Simulation summary

ordered Fe2As0.5P0.5 in P4mm, -2.4% biaxial strain in the (001) plane
functional: SevenNet-0 (machine-learned potential)
strain energy: 7.765 meV/atom
average in-plane stress (tensile positive): -4.458 GPa

Mg2CdZnO4 in Pm, +3.38% shear strain between [001] and [010]
functional: r2SCAN
strain energy: 1.451 meV/atom
σ_shear: 1.083 GPa

Al2Ga6NP7 in Pm, +1.6% biaxial strain in the (100) plane, other dimensions held
functional: GFN1-xTB (tight binding)
strain energy: 5.488 meV/atom
average in-plane stress (tensile positive): 2.513 GPa

Sr-Hf-Pb-Bi compound Sr2Hf2Pb2Bi in Cc, +3% shear strain between [001] and [010]
functional: PET-OMAD-S (machine-learned potential)
strain energy: 1.113 meV/atom
σ_shear: 0.414 GPa

ordered Mg0.25Zn0.75O in Pm, +0.75% shear strain between [001] and [100]
functional: LDA+U
strain energy: 0.095 meV/atom
σ_shear: 0.305 GPa

ordered Sn0.5Ge0.25Si0.25 in Pmm2, +2% biaxial strain in the (001) plane
functional: GFN1-xTB (tight binding)
strain energy: 4.983 meV/atom
average in-plane stress (tensile positive): 1.418 GPa

PbSnSeTe in P4/mmm, -1.5% biaxial strain in the (001) plane
functional: LDA
strain energy: 6.410 meV/atom
average in-plane stress (tensile positive): -2.481 GPa

TaMoS4, sheet, +0.8% biaxial strain in its plane
functional: PET-OMAD-S (machine-learned potential)
strain energy: 1.686 meV/atom
mean in-plane 2D stress (positive = tensile): 1.108 N/m

LiAgSe in P21, +1.5% biaxial strain in the (001) plane
functional: PET-OMat-S+D3(BJ) (machine-learned potential)
remark: doubtful
strain energy: 1.878 meV/atom
average in-plane stress (tensile positive): 0.983 GPa

Al3PAs2 in Cmc21, +3% uniaxial strain along [010]
functional: GFN1-xTB (tight binding)
strain energy: 5.249 meV/atom
σ (uniaxial, tension positive): 2.625 GPa

ordered NiGe0.5Si0.5 in Pmc21, -1.5% biaxial strain in the (001) plane
functional: PBE
remark: doubtful: it includes the strain energy of another functional's geometry
strain energy: 9.869 meV/atom

Zn3CdSTe3 in Pm, -1% biaxial strain in the (001) plane
functional: Stillinger-Weber (force field)
strain energy: 1.624 meV/atom
average in-plane stress (tensile positive): -0.974 GPa

Ni-Fe compound NiFe in Cm, -2% biaxial strain in the (001) plane
functional: PET-OMat-S (machine-learned potential)
strain energy: 6.894 meV/atom
average in-plane stress (tensile positive): -5.085 GPa

Al3NPAs in P3m1, -1.6% biaxial strain in the (0001) plane
functional: PBEsol
strain energy: 4.444 meV/atom
average in-plane stress (tensile positive): -2.571 GPa

L11 CuPt, -1% uniaxial strain along [0001]
functional: MEAM (force field)
strain energy: 0.586 meV/atom
σ (uniaxial, tension positive): -1.352 GPa

zincblende CuBr, +3% biaxial strain in the (001) plane, other dimensions held
functional: r2SCAN
strain energy: 11.85 meV/atom
average in-plane stress (tensile positive): 2.660 GPa